NaLiFe2P2 in P4mm, tetragonal, biaxially strained by -1% in the (001) plane; SCAN; DOS within ~0.2 eV of E_F: 0.416 states/eV per atom
TiTaO4 in P-4m2, tetragonal, under 4.5 GPa; DFT-PBEsol; DOS within ~0.2 eV of E_F: 0.736 states/eV per atom; spin polarization near the Fermi level: 80.67 %; maximum spin magnetic moment on a single atom: 0.660 μ_B
SrGaAl2As in P3m1, trigonal; LAK; DOS within ~0.2 eV of E_F: 0.165 states/eV per atom
GeScInSe4 in I-4m2, tetragonal; DFT-PBE; DOS within ~0.2 eV of E_F: 0.228 states/eV per atom
Nb3Mo3PtAl in Pmm2, orthorhombic; DFT-PBE; DOS within ~0.2 eV of E_F: 1.150 states/eV per atom
B1 hafnium(III) nitride; DFT-PBEsol; DOS within ~0.2 eV of E_F: 0.300 states/eV per atom; average electron speed at the Fermi level: 11.00 10⁵ m/s
AlGaCuS4, nanosheet; optB88-vdW; DOS within ~0.2 eV of E_F: 0.330 states/eV per atom
Ag3In3Sn2 in Pmm2, orthorhombic, under 2 GPa; DFT-PBE; DOS within ~0.2 eV of E_F: 0.363 states/eV per atom
NbWSi4 in Amm2, orthorhombic, biaxially strained by +0.75% in the (010) plane; DFT-PBE; DOS within ~0.2 eV of E_F: 0.610 states/eV per atom; ΔE vs. the undeformed cell: 1.344 meV atom⁻¹; average of the two in-plane principal stresses (tension taken as positive): 2.048 GPa
ZrTe in P-6m2, +1.5% biaxial strain in the (0001) plane; r2SCAN+SOC (remark: doubtful); DOS within ~0.2 eV of E_F: 0.150 states/eV per atom
hexagonal Ni2In in P63/mmc, at 10 GPa; SCAN (remark: doubtful: the average over energy may be far from the value at the Fermi level itself, and can even change the other way); DOS within ~0.2 eV of E_F: 0.574 states/eV per atom
Na3Bi2 in C2/c, monoclinic, +2.4% strain applied along the [100] axis; DFT-PBEsol (remark: doubtful); DOS within ~0.2 eV of E_F: 0.302 states/eV per atom
δ′-dititanium nitride, biaxially strained by +0.75% in the (001) plane; AM05; DOS within ~0.2 eV of E_F: 0.437 states/eV per atom; ΔE vs. the undeformed cell: 2.407 meV atom⁻¹; average of the two in-plane principal stresses (tension taken as positive): 3.482 GPa
HfCoNi2Si4 in Pm, monoclinic; WC; DOS within ~0.2 eV of E_F: 0.454 states/eV per atom
InBNAs in R3m, rhombohedral; SCAN; DOS within ~0.2 eV of E_F: 0.023 states/eV per atom
zinc tin nitride in P-6m2, hexagonal; rev-vdW-DF2; DOS within ~0.2 eV of E_F: 0.274 states/eV per atom
IrPdNi2Si4 in Pm; DFT-PBE; DOS within ~0.2 eV of E_F: 0.246 states/eV per atom
MnPdTe2 in P-3m1; DFT (LDA); DOS within ~0.2 eV of E_F: 0.548 states/eV per atom; spin polarization near the Fermi level: 10.07 %; maximum spin magnetic moment on a single atom: 3.602 μ_B
RuFe6 in C2/m, -1.5% uniaxial strain along [010]; DFT-PBEsol; DOS within ~0.2 eV of E_F: 1.012 states/eV per atom; spin polarization near the Fermi level: 22.50 %; maximum spin magnetic moment on a single atom: 2.285 μ_B; ΔE vs. the undeformed cell: 2.150 meV atom⁻¹; uniaxial normal stress (compression negative): -3.830 GPa
cobalt monoaluminide in R-3m, rhombohedral, biaxially strained by +0.5% in the (0001) plane; DFT-PBE (remark: doubtful); DOS within ~0.2 eV of E_F: 0.863 states/eV per atom
1T-platinum(IV) selenide in P-3m1, trigonal, biaxially strained by +1% in the (0001) plane; DFT-PBE; DOS within ~0.2 eV of E_F: 0.232 states/eV per atom; average electron speed at the Fermi level: 4.829 10⁵ m/s
SnPtTe4 in P2/m, monoclinic, +2% uniaxial deformation along [010], cell otherwise fixed; rev-vdW-DF2; DOS within ~0.2 eV of E_F: 0.365 states/eV per atom
CuAl2-type Zr2Fe; DFT (LDA); DOS within ~0.2 eV of E_F: 1.008 states/eV per atom
MoSn2S2Se4 in P-3m1, trigonal; DFT-PBE; DOS within ~0.2 eV of E_F: 0.216 states/eV per atom
CeAsP in P4/nmm; PBE+D3 (remark: doubtful); DOS within ~0.2 eV of E_F: 0.551 states/eV per atom
ScRu3C in Pm-3m; DFT-r2SCAN; DOS within ~0.2 eV of E_F: 0.554 states/eV per atom
TaTi3Si4 in Pmmm, orthorhombic, -3% uniaxial deformation along [001], cell otherwise fixed; DFT-PBEsol; DOS within ~0.2 eV of E_F: 0.595 states/eV per atom; uniaxial normal stress (compression negative): -8.829 GPa
Hf3V2N5 in R-3m, rhombohedral, under biaxial strain of +3% in the (0001) plane, other dimensions fixed; MS2; DOS within ~0.2 eV of E_F: 0.538 states/eV per atom
ε-Fe2N-type tungsten hemicarbide; rSCAN; DOS within ~0.2 eV of E_F: 0.545 states/eV per atom
Mn6ZnPbC2 in P4/mmm, on the lattice of Mn6ZnGaC2; DFT-PBEsol; DOS within ~0.2 eV of E_F: 0.754 states/eV per atom; spin polarization near the Fermi level: -33.66 %; maximum spin magnetic moment on a single atom: 1.445 μ_B
Hf2Zr3N5 in C2/m, monoclinic, [001]–[010] shear strain: +4.5%; DFT-r2SCAN; DOS within ~0.2 eV of E_F: 0.308 states/eV per atom
GeSi7 in R3, rhombohedral, biaxially strained by +1.6% in the (0001) plane; DFT-r2SCAN (remark: doubtful); DOS within ~0.2 eV of E_F: 0.051 states/eV per atom